Simulation summary

MgAg6Al in P-6m2; r2SCAN meta-GGA; stiffness matrix element C11 139 GPa; stiffness matrix element C12 97.9 GPa; stiffness matrix element C13 63.6 GPa; stiffness matrix element C33 167 GPa; stiffness matrix element C44 18.2 GPa